At the r2SCAN+rVV10 level, AgInGeS4 (I-4) shows a shear modulus of 14 GPa and a modulus of elasticity in tension of 37 GPa. At the r2SCAN level, Rb₂K₁₂Se₇ (R3̄) shows a shear modulus of 8 GPa and a modulus of elasticity in tension of 21 GPa. According to r2SCAN+U, double perovskite NiMnIn₂O₆ has a shear modulus of 87 GPa and a modulus of elasticity in tension of 227 GPa. At the r2SCAN+rVV10 level, RhBO₃ (R3̄c) shows a shear modulus of 119 GPa and a modulus of elasticity in tension of 306 GPa. At the r2SCAN level, Nb₂B₃ (Cmcm) shows a shear modulus of 221 GPa and a modulus of elasticity in tension of 528 GPa. At the r2SCAN+rVV10 level, Hf2SnSb3 (P21/m) shows a shear modulus of 61 GPa and a modulus of elasticity in tension of 152 GPa. According to r2SCAN, Ba₂In₂Bi₃ (C2/m) has a shear modulus of 12 GPa and a modulus of elasticity in tension of 33 GPa. At the r2SCAN+rVV10 level, Nd₂Be₂SiO₇ (P4̄2₁m) shows a shear modulus of 91 GPa and a modulus of elasticity in tension of 232 GPa.